With SevenNet-0+D3(BJ) (machine-learned potential), we obtain for AgH₄C₂N₃Se₂ in P2₁/c, No. 14 a lowest optical phonon at the zone centre (negative if imaginary) of 21.12 cm⁻¹.
Calculations on Ba₂Pd₂Ag in C2/c, No. 15 with DFT-r2SCAN yield a lowest optical phonon at the zone centre (negative if imaginary) of 51.22 cm⁻¹.